Computed values

r²SCAN predicts that Fe (Fm-3m) (+1.2% shear strain between [001] and [110]) (remark: doubtful) has a shear stress τ of -0.925 GPa.
SCAN gives Ta2MoO8 (Cmm2, No. 35) (strained +4.5% in shear between [010] and [001]) a shear stress τ of 2.356 GPa.
HSE06 gives monoclinic WO3 (P21/c, No. 14) (strained +1.5% in shear between [010] and [001]) (remark: doubtful: the cells may differ in a second way, such as a distortion that only some of them made, so their differences needn't come from the stated change) a shear stress τ of 0.985 GPa.
PET-OMAD-S (machine-learned potential) predicts that Ba2CuInO3S (P4/nmm) (+4.5% shear strain between [110] and [001]) has a shear stress τ of 1.945 GPa.